DFT results

Calculations on Cd4Zn4S4Se3Te (Pm) with GGA-PBEsol (remark: doubtful: it includes the strain energy of another functional's geometry) yield an energy of mixing from Cd8S4Se3Te and Zn8S4Se3Te in the Pm structure of 12.79 meV/atom.